DFT results

Crystal & Symmetry & Case & Method & Remark & Surface energy [J/m²] \\
\hline
MoBe2 & Fd-3m & (311) surface & r2SCAN meta-GGA & - & 3.33 \\
LiMnSe2 & I-42d & (101) surface, another cut & r2SCAN meta-GGA & - & 0.44 \\
Hf$_3$ZrO$_6$ & Cmm2 & (101) facet & DFT-LDA & - & 2.02 \\
Ba$_3$P$_2$Te$_6$ & R-3c & (10-14) facet & r2SCAN meta-GGA & - & 0.25 \\
Ti$_4$N$_3$ & Cmmm & (021) facet & r2SCAN meta-GGA & - & 1.69 \\
COS & R3m & (31-42) surface & r2SCAN+rVV10 & - & 0.11 \\
Cs$_8$Ta$_5$V$_3$N$_{16}$ & P-43m & (221) facet & r2SCAN meta-GGA & may be polar & 1.35 \\
HgIn2S4 & R3m & (01-15) surface & r2SCAN+rVV10 & may be polar & 0.59 \\